| formula | case | method | remark | result |
|---|---|---|---|---|
| CH3Cl adsorbed on Rh(100) | - | optB88-vdW//rev-vdW-DF2 | the same calculation in rev-vdW-DF2 missed its lab check on binding energies | harmonic free energy of adsorption at 10 Pa (200 °C) 0.40 eV; harmonic free energy of adsorption at 10 Pa (300 °C) 0.61 eV; harmonic free energy of adsorption at 10 Pa (400 °C) 0.82 eV |
| cyclo[CH2CH2CH2CH2CH2] adsorbed on Al-terminated NiAl(100) | - | rev-vdW-DF2 | this method missed its lab check on binding energies | harmonic free energy of adsorption at 10 Pa (200 °C) 0.71 eV; harmonic free energy of adsorption at 10 Pa (300 °C) 0.94 eV; harmonic free energy of adsorption at 10 Pa (400 °C) 1.16 eV |
| CH₃NCH₂ on the Al/Ru-terminated (110) surface of RuAl | - | RPBE//rev-vdW-DF2 | the same calculation in rev-vdW-DF2 missed its lab check on binding energies | harmonic free energy of adsorption at 10 Pa (200 °C) 0.47 eV; harmonic free energy of adsorption at 10 Pa (300 °C) 0.75 eV; harmonic free energy of adsorption at 10 Pa (400 °C) 1.02 eV |
| BH₂OC(CF₃)(CHC(CF₃)(O)) on Ir(100) | - | optB88-vdW//rev-vdW-DF2 | the same calculation in rev-vdW-DF2 missed its lab check on binding energies; a lower, chelated state may have been missed; some starts fell apart, so it may be short-lived | harmonic free energy of adsorption at 10 Pa (200 °C) -0.39 eV; harmonic free energy of adsorption at 10 Pa (300 °C) -0.08 eV; harmonic free energy of adsorption at 10 Pa (400 °C) 0.22 eV |
| H₂O at Al-terminated ZrAl₃(110) (D0₂₃ phase) | - | rev-vdW-DF2 | this method missed its lab check on binding energies | harmonic free energy of adsorption at 10 Pa (200 °C) 0.49 eV; harmonic free energy of adsorption at 10 Pa (300 °C) 0.70 eV; harmonic free energy of adsorption at 10 Pa (400 °C) 0.91 eV |
| CO₂ on θ-CuAl₂(101), Al/Cu termination | - | rev-vdW-DF2 | this method missed its lab check on binding energies | harmonic free energy of adsorption at 10 Pa (200 °C) 0.44 eV; harmonic free energy of adsorption at 10 Pa (300 °C) 0.69 eV; harmonic free energy of adsorption at 10 Pa (400 °C) 0.94 eV |
| CH₃NHCH₂CH₂N(CH₃)CH₃(ads) on Ni₂Al₃(10-11) with Al termination | - | rev-vdW-DF2 | this method missed its lab check on binding energies | harmonic free energy of adsorption at 10 Pa (200 °C) -0.31 eV; harmonic free energy of adsorption at 10 Pa (300 °C) 0.01 eV; harmonic free energy of adsorption at 10 Pa (400 °C) 0.32 eV |
| Ni(dmap)2 adsorbed on Ni/Si-terminated NiSi(111) | dmap: 1-dimethylamino-2-propoxide | optB88-vdW//rev-vdW-DF2 | the same calculation in rev-vdW-DF2 missed its lab check on binding energies; some starts fell apart, so it may be short-lived | harmonic free energy of adsorption at 10 Pa (200 °C) -3.51 eV; harmonic free energy of adsorption at 10 Pa (300 °C) -3.24 eV; harmonic free energy of adsorption at 10 Pa (400 °C) -2.97 eV |
| CH₄–ScSi(010) adsorption system (scandium/silicon surface termination, Miller indices in the c < a < b setting) | - | optB88-vdW//rev-vdW-DF2 | the same calculation in rev-vdW-DF2 missed its lab check on binding energies | harmonic free energy of adsorption at 10 Pa (200 °C) 0.61 eV; harmonic free energy of adsorption at 10 Pa (300 °C) 0.79 eV; harmonic free energy of adsorption at 10 Pa (400 °C) 0.96 eV |
| SiF₃N(CH₃)₂ on the Si/Ti-terminated (0001) surface of Ti₅Si₃ | - | optB88-vdW//rev-vdW-DF2 | the same calculation in rev-vdW-DF2 missed its lab check on binding energies; the program warned about an electronic state | harmonic free energy of adsorption at 10 Pa (200 °C) -0.65 eV; harmonic free energy of adsorption at 10 Pa (300 °C) -0.35 eV; harmonic free energy of adsorption at 10 Pa (400 °C) -0.06 eV |
| C2H2 adsorbed on Al/Cu-terminated η2-CuAl(001) (axes b < c < a) | - | optB88-vdW//rev-vdW-DF2 | the same calculation in rev-vdW-DF2 missed its lab check on binding energies | harmonic free energy of adsorption at 10 Pa (200 °C) -0.95 eV; harmonic free energy of adsorption at 10 Pa (300 °C) -0.70 eV; harmonic free energy of adsorption at 10 Pa (400 °C) -0.45 eV |
| C₂H₄ on Si-terminated HfSi(210) (b < c < a setting) | - | RPBE//rev-vdW-DF2 | the same calculation in rev-vdW-DF2 missed its lab check on binding energies | harmonic free energy of adsorption at 10 Pa (200 °C) 0.85 eV; harmonic free energy of adsorption at 10 Pa (300 °C) 1.07 eV; harmonic free energy of adsorption at 10 Pa (400 °C) 1.28 eV |
| Al(Me-amd)(C₂H₅)₂ on Al₃Sc(111), mixed Al/Sc termination | Me-amd: N,N'-dimethylacetamidinate | r2SCAN+rVV10//rev-vdW-DF2 | the same calculation in rev-vdW-DF2 missed its lab check on binding energies | harmonic free energy of adsorption at 10 Pa (200 °C) 0.17 eV |
| CH₂CHCCH adsorbed on the (131) surface of C54-phase TiSi₂ with mixed Si/Ti termination (lattice parameters a < b < c) | - | RPBE//rev-vdW-DF2 | the same calculation in rev-vdW-DF2 missed its lab check on binding energies | harmonic free energy of adsorption at 10 Pa (200 °C) -0.81 eV; harmonic free energy of adsorption at 10 Pa (300 °C) -0.50 eV; harmonic free energy of adsorption at 10 Pa (400 °C) -0.21 eV |
| Al(CH₃)Cl₂ on Co(0001) | - | optB88-vdW//rev-vdW-DF2 | the same calculation in rev-vdW-DF2 missed its lab check on binding energies; a bond is so stretched that an adsorbate may be little more than its pieces; some starts fell apart, so it may be short-lived | harmonic free energy of adsorption at 10 Pa (200 °C) -0.52 eV; harmonic free energy of adsorption at 10 Pa (300 °C) -0.27 eV; harmonic free energy of adsorption at 10 Pa (400 °C) -0.02 eV |
| CH3CH(CH3)OH adsorbed on Pt(111) | - | rev-vdW-DF2 | this method missed its lab check on binding energies | harmonic free energy of adsorption at 10 Pa (200 °C) 0.48 eV; harmonic free energy of adsorption at 10 Pa (300 °C) 0.72 eV; harmonic free energy of adsorption at 10 Pa (400 °C) 0.96 eV |
| cyclo-CH₂CH₂CH₂CHCH/HfN(100) (Hf/N termination) | - | rev-vdW-DF2 | this method missed its lab check on binding energies | harmonic free energy of adsorption at 10 Pa (200 °C) 0.17 eV; harmonic free energy of adsorption at 10 Pa (300 °C) 0.44 eV; harmonic free energy of adsorption at 10 Pa (400 °C) 0.72 eV |
| SiClI3 adsorbed on Mo/Si-terminated tetragonal MoSi2(110) | - | RPBE//rev-vdW-DF2 | the same calculation in rev-vdW-DF2 missed its lab check on binding energies | harmonic free energy of adsorption at 10 Pa (200 °C) -0.07 eV; harmonic free energy of adsorption at 10 Pa (300 °C) 0.20 eV; harmonic free energy of adsorption at 10 Pa (400 °C) 0.47 eV |
| Al(CH₃CH(CH₂)CH₃)2(N,N'-dimethylacetamidinate) adsorbed on RhAl(110) with mixed Al–Rh termination | Me-amd: N,N'-dimethylacetamidinate | r2SCAN+rVV10//rev-vdW-DF2 | the same calculation in rev-vdW-DF2 missed its lab check on binding energies | harmonic free energy of adsorption at 10 Pa (300 °C) -0.29 eV; harmonic free energy of adsorption at 10 Pa (400 °C) 0.06 eV |